According to HSE, a Si vacancy with added H near the interface of pseudomorphic Si0.5Ge0.5 on Si(001) (3.4 Å into the Si from interface 1) (remark: one site in one model; not checked against measurements) has a binding energy (positive if bound) relative to interstitial H 6.8 Å into the Si (Fermi level at the VBM of Si0.5Ge0.5) of 2.16 eV, a binding energy (positive if bound) relative to interstitial H 6.8 Å into the Si (Fermi level at mid-gap of Si0.5Ge0.5) of 2.27 eV and a binding energy (positive if bound) relative to interstitial H 6.8 Å into the Si (Fermi level at the CBM of Si0.5Ge0.5) of 1.54 eV.
According to r²SCAN, a Si vacancy with added H near the interface of pseudomorphic Si0.75Ge0.25 on Si(001) (distance from interface 1 into the Si: 3.4 Å) (remark: one site in one model; not checked against measurements) has a binding energy (positive if bound) relative to interstitial H 6.8 Å into the Si (Fermi level at mid-gap of Si0.75Ge0.25) of 2.35 eV and a binding energy (positive if bound) relative to interstitial H 6.8 Å into the Si (Fermi level at the CBM of Si0.75Ge0.25) of 1.90 eV.